[r2SCAN, against HSE06's band edges] Be5 Se1 Te4 in I-4, no. 82, Sb_Te defect: donor energy level below the bottom of the conduction band = 2.42 eV, acceptor ionization energy = 0.45 eV, trap depth of the deepest defect level, relative to the nearest band edge = 0.45 eV, peak emission energy E_em of the defect = 2.18 eV, classical capture barrier height in the configuration coordinate diagram = 7.31 eV
[r2SCAN, against HSE06's band edges] Ag1 Cu2 P1 S4 in Pmn21, no. 31, H_i defect: donor energy level below the bottom of the conduction band = 1.21 eV, acceptor ionization energy = 1.22 eV, trap depth of the deepest defect level, relative to the nearest band edge = 1.21 eV, defect formation energy of interstitial hydrogen in the +1 charge state for E_F at the top of the valence band = 0.83 eV
[r2SCAN+rVV10, against HSE06's band edges] Ag2 Al2 Pb1 S8 Sn3 in P21, no. 4, In_Sn defect: donor energy level below the bottom of the conduction band = 1.44 eV, acceptor ionization energy = 1.04 eV, trap depth of the deepest defect level, relative to the nearest band edge = 1.04 eV
[r2SCAN, against HSE06's band edges] Cu2 Se3 Si1 in P1, no. 1, H_i defect: donor energy level below the bottom of the conduction band = 0.85 eV, acceptor ionization energy = 0.38 eV, trap depth of the deepest defect level, relative to the nearest band edge = 0.38 eV, defect formation energy of interstitial hydrogen in the +1 charge state for E_F at the top of the valence band = 1.28 eV
[r2SCAN, against HSE06's band edges] Ag1 Al2 Cu1 S4 in I-4, no. 82, H_i defect: donor energy level below the bottom of the conduction band = 1.46 eV, acceptor ionization energy = 1.57 eV, trap depth of the deepest defect level, relative to the nearest band edge = 1.46 eV, defect formation energy of interstitial hydrogen in the +1 charge state for E_F at the top of the valence band = 0.48 eV
[r2SCAN, against HSE06's band edges] 2H-SiC, Cu_i defect: donor energy level below the bottom of the conduction band = 0.20 eV, trap depth of the deepest defect level, relative to the nearest band edge = 0.20 eV
[r2SCAN, against HSE06's band edges] MgZnS2 in Pna21, P on S's site: donor energy level below the bottom of the conduction band = 3.15 eV, E_A − E_V of the dopant = 1.53 eV, trap depth of the deepest defect level, relative to the nearest band edge = 1.53 eV
[r2SCAN, against HSE06's band edges] As1 B3 P2 in Imm2, no. 44, H_i defect: donor energy level below the bottom of the conduction band = 1.11 eV, trap depth of the deepest defect level, relative to the nearest band edge = 0.73 eV, defect formation energy of interstitial hydrogen in the +1 charge state for E_F at the top of the valence band = 2.40 eV
[r2SCAN+rVV10, against HSE06's band edges] Al1 Be1 Ga1 Li2 S5 in C2, no. 5, P_S defect: donor energy level below the bottom of the conduction band = 2.76 eV, acceptor ionization energy = 1.99 eV, trap depth of the deepest defect level, relative to the nearest band edge = 1.99 eV, E_peak of the acceptor emission = 1.65 eV, classical capture barrier height in the configuration coordinate diagram = 0.93 eV
[r2SCAN+rVV10, against HSE06's band edges] Al2 F6 Hg1 in Fd-3m, no. 227, H_i defect: donor energy level below the bottom of the conduction band = 3.73 eV, acceptor ionization energy = 3.38 eV, trap depth of the deepest defect level, relative to the nearest band edge = 1.59 eV, defect formation energy of interstitial hydrogen in the +1 charge state for E_F at the top of the valence band = 1.20 eV
[r2SCAN+rVV10, against HSE06's band edges] Cu2 Mg1 Si1 Te4 in I-42m, no. 121, H_i defect: donor energy level below the bottom of the conduction band = 1.07 eV, acceptor ionization energy = 0.50 eV, trap depth of the deepest defect level, relative to the nearest band edge = 0.50 eV, defect formation energy of interstitial hydrogen in the +1 charge state for E_F at the top of the valence band = 1.30 eV
[r2SCAN, against HSE06's band edges] Al2SiO5 in Pnnm, interstitial Cl: donor energy level below the bottom of the conduction band = 5.80 eV
[r2SCAN+rVV10, against HSE06's band edges] Cd1 Cl3 In1 in Pnma, no. 62, Na_Cd defect: donor energy level below the bottom of the conduction band = 2.13 eV, E_A − E_V of the dopant = 0.93 eV, trap depth of the deepest defect level, relative to the nearest band edge = 0.93 eV
[r2SCAN, against HSE06's band edges] Ba1 Cu2 Se1 Te1 in Pnma, no. 62, H_i defect: donor energy level below the bottom of the conduction band = 1.03 eV, acceptor ionization energy = 0.58 eV, trap depth of the deepest defect level, relative to the nearest band edge = 0.58 eV, defect formation energy of interstitial hydrogen in the +1 charge state for E_F at the top of the valence band = 1.42 eV
[r2SCAN, against HSE06's band edges] Dy9 F11 H4 O15 Pr6 in Cm, no. 8, Ca_Dy defect (remark: 4f levels left out): donor energy level below the bottom of the conduction band = 2.68 eV, acceptor ionization energy = 2.69 eV, trap depth of the deepest defect level, relative to the nearest band edge = 2.68 eV
[r2SCAN, against HSE06's band edges] Bi2 O6 Sr1 in P-31m, no. 162, Sn_Bi defect: donor energy level below the bottom of the conduction band = 1.63 eV, acceptor ionization energy = 1.31 eV, trap depth of the deepest defect level, relative to the nearest band edge = 1.31 eV
[r2SCAN+rVV10, against HSE06's band edges] Cs1 In1 Se2 in C2/c, no. 15, As_Se defect: donor energy level below the bottom of the conduction band = 2.25 eV, acceptor ionization energy = 1.50 eV, trap depth of the deepest defect level, relative to the nearest band edge = 1.22 eV, E_peak of the acceptor emission = 1.02 eV, classical capture barrier height in the configuration coordinate diagram = 0.55 eV
[r2SCAN, against HSE06's band edges] As4 Cl1 Cs3 O12 Ta2 in P-1, no. 2, Ge_As defect: donor energy level below the bottom of the conduction band = 2.18 eV, acceptor ionization energy = 2.27 eV, trap depth of the deepest defect level, relative to the nearest band edge = 2.18 eV
[r2SCAN, against HSE06's band edges] Cd1 Te2 Zn1 in R3m, no. 160, H_i defect: donor energy level below the bottom of the conduction band = 0.64 eV, acceptor ionization energy = 0.98 eV, trap depth of the deepest defect level, relative to the nearest band edge = 0.64 eV, defect formation energy of interstitial hydrogen in the +1 charge state for E_F at the top of the valence band = 1.08 eV
[r2SCAN+rVV10, against HSE06's band edges] F1 Na3 Te1 in Pm-3m, no. 221, H_i defect: donor energy level below the bottom of the conduction band = 1.27 eV, acceptor ionization energy = 2.38 eV, trap depth of the deepest defect level, relative to the nearest band edge = 1.27 eV, defect formation energy of interstitial hydrogen in the +1 charge state for E_F at the top of the valence band = 0.70 eV
[r2SCAN, against HSE06's band edges] O12 W3 Y2 in R-3c, no. 167, Cu_i defect: donor energy level below the bottom of the conduction band = 1.13 eV, acceptor ionization energy = 5.35 eV, trap depth of the deepest defect level, relative to the nearest band edge = 1.36 eV
[r2SCAN, against HSE06's band edges] reidite-type HfSiO4, Ag_i defect: donor energy level below the bottom of the conduction band = 1.15 eV, acceptor ionization energy = 5.58 eV, trap depth of the deepest defect level, relative to the nearest band edge = 1.86 eV
[r2SCAN, against HSE06's band edges] Ba3 Br1 Ca4 Cl1 H12 in P-6, no. 174, Na_Ca defect: donor energy level below the bottom of the conduction band = 2.07 eV, acceptor ionization energy = 2.08 eV, trap depth of the deepest defect level, relative to the nearest band edge = 2.07 eV
[r2SCAN, against HSE06's band edges] B2 Be1 O4 in R-3, no. 148, Ag_i defect: donor energy level below the bottom of the conduction band = 2.56 eV, acceptor ionization energy = 7.05 eV, trap depth of the deepest defect level, relative to the nearest band edge = 2.56 eV
[r2SCAN, against HSE06's band edges] high-pressure clinoenstatite (MgSiO3) in C2/c, interstitial Cl: donor energy level below the bottom of the conduction band = 4.01 eV, acceptor ionization energy = 2.63 eV, trap depth of the deepest defect level, relative to the nearest band edge = 2.63 eV
[r2SCAN, against HSE06's band edges] Mg1 O1, F_i defect: donor energy level below the bottom of the conduction band = 3.59 eV, acceptor ionization energy = 2.95 eV, trap depth of the deepest defect level, relative to the nearest band edge = 2.95 eV
[r2SCAN, against HSE06's band edges] Ca2 Li2 Mg1 Sn2 Te6 in R-3m, no. 166, H_i defect: donor energy level below the bottom of the conduction band = 1.04 eV, acceptor ionization energy = 0.26 eV, trap depth of the deepest defect level, relative to the nearest band edge = 0.26 eV, formation energy of interstitial H⁺ with the Fermi level at the valence band maximum (H2 gas reference) = 1.60 eV
[r2SCAN, against HSE06's band edges] ScInO3 in R3c, interstitial H: donor energy level below the bottom of the conduction band = 0.41 eV, acceptor ionization energy = 4.03 eV, trap depth of the deepest defect level, relative to the nearest band edge = 0.41 eV, formation energy of interstitial H⁺ with the Fermi level at the valence band maximum (H2 gas reference) = -1.88 eV
[a hydrogen-like model (on r2SCAN's band mass)] Al4 In3 N12 Sb1 Sn1 Zn3 in P1, no. 1, V_N defect (remark: a hydrogen-like estimate): donor energy level below the bottom of the conduction band = 0.02 eV
[r2SCAN, against HSE06's band edges] AgCu3I4 in R3m, interstitial H: donor energy level below the bottom of the conduction band = 2.44 eV, acceptor ionization energy = 1.08 eV, trap depth of the deepest defect level, relative to the nearest band edge = 1.08 eV, defect formation energy of interstitial hydrogen in the +1 charge state for E_F at the top of the valence band = 1.44 eV
[r2SCAN, against HSE06's band edges] Cu2BeSiTe4 in I-42m, interstitial H: donor energy level below the bottom of the conduction band = 0.63 eV, acceptor ionization energy = 0.17 eV, trap depth of the deepest defect level, relative to the nearest band edge = 0.17 eV, defect formation energy of interstitial hydrogen in the +1 charge state for E_F at the top of the valence band = 1.64 eV
[r2SCAN+rVV10, against HSE06's band edges] In2Ga4S9 in P-4n2, Sb on S's site: donor energy level below the bottom of the conduction band = 0.91 eV, antimony acceptor ionization energy = 2.35 eV, trap depth of the deepest defect level, relative to the nearest band edge = 0.91 eV